{"formula": "trigonal Ru2SiGe", "sg": "P3m1", "xc": "PET-OMAD-S (machine-learned potential)", "volume [Å³/atom]": 12.9}